First-principles data

Crystal; Space group; Theory; Shear modulus [GPa]; Young's modulus [GPa]
double perovskite Cs2AgGaBr6; Fm-3m; r²SCAN+rVV10; 14; 37